Calculated properties

| Crystal | System | Method | Remark | Result |
|---|---|---|---|---|
| β-Si3N4(0001) with NH2 at 6.0 × 10¹⁴ cm⁻² and NH at 6.0 × 10¹⁴ cm⁻² | reaction N-H* + SiMe3(NHSiMe3) → N-SiMe2(NHSiMe3)* + CH4 (first ligand exchange), 1.50 nm² supercell | transition-state theory on HSE06-D3(BJ)//r2SCAN+rVV10 with a CCSD(T) cluster correction | r2SCAN+rVV10 missed its lab check on barriers | log10 k for the surface reaction of the adsorbed reactant (k in s⁻¹, 100 °C) -19.8; log10 k for the surface reaction of the adsorbed reactant (k in s⁻¹, 200 °C) -13.2; log10 k for the surface reaction of the adsorbed reactant (k in s⁻¹, 300 °C) -8.9; log10 k for the surface reaction of the adsorbed reactant (k in s⁻¹, 400 °C) -5.9 |
| α-cristobalite SiO2(101) with 4.9 single silanols per nm² | etch step (*O)3TiF + HF(g) + H2O(g) → (*O)2TiF2···*OH + H2O(g) (HF adding across the Ti-O back bond, with H2O as the proton's relay; Ti in place of the reacting Si atom), 1.63 nm² cell | transition-state theory on r2SCAN+rVV10 | this method missed its lab check on barriers; a lower adsorbed state, with the proton already passed, may exist; the products lie above the transition state | log₁₀ of the surface reaction rate constant k (s⁻¹) from the adsorbed state at 25 °C 9.2; log₁₀ of the surface reaction rate constant k (s⁻¹) from the adsorbed state at 250 °C 10.6; log₁₀ of the surface reaction rate constant k (s⁻¹) from the adsorbed state at 600 °C 11.3 |
| clean Si0.5Ge0.5(001)-2×1, strained to the lattice of Si (−2.0%) | reaction GeH4(g) → GeH3* + H* (dissociative adsorption) at the two atoms of one dimer (bare Ge and bare Ge), 2.36 nm² cell | transition-state theory on r2SCAN+rVV10 | this method missed its lab check on barriers; one random arrangement of the alloy | log10 k (s⁻¹) for barrier crossing from the adsorbed state, 800 °C 9.3; log10 k (s⁻¹) for barrier crossing from the adsorbed state, 1000 °C 9.7 |
| H/Si(110) surface, H-covered everywhere but the reaction site | reaction SiH3CH3(g) → SiH3* + CH3* (dissociative adsorption) at two bonded surface atoms (bare Si and bare Si), 1.25 nm² surface cell | transition-state theory on rev-vdW-DF2//r2SCAN+rVV10 | r2SCAN+rVV10 missed its lab check on barriers | log10 k (s⁻¹) for barrier crossing from the adsorbed state, 800 °C 6.2; log10 k (s⁻¹) for barrier crossing from the adsorbed state, 1000 °C 7.1 |